DFT results

| compound | symmetry | system | functional | remark | Voronoi atomic spin population ρ [electrons] |
|---|---|---|---|---|---|
| 4H-silicon carbide | - | B_C-Cl_C, 4H polytype, charge -1, spin 1/2, on the hexagonal site of C and the quasi-cubic site of C, about C1 symmetry, nucleus: Si with 3 C at 1.83 to 1.84 Å, 1 Cl at 2.45 Å and 3 Si at 2.64 to 2.65 Å, with the most spin | r2SCAN on HSE06 geometries | - | 0.323 |
| monoclinic HfO2 | P21/c | S on O's site next to Y on Hf's site, charge 0, spin 1/2, on the O site with 3 Hf at a mean 2.08 Å, about C1 symmetry, nucleus: Hf with 6 O at 2.05 to 2.24 Å and 1 S at 2.44 Å, 2.44 Å from the atom with the most spin | PBEsol on HSE06 geometries | this charge is never the stable one | 0.015 |
| silicon-I | - | Zn_Si-Cr_i, charge 0, spin 2, about Cs symmetry, nucleus: Si with 4 Si at 2.33 to 2.36 Å, 4.88 Å from the atom with the most spin | r2SCAN on HSE06 geometries | - | 0.024 |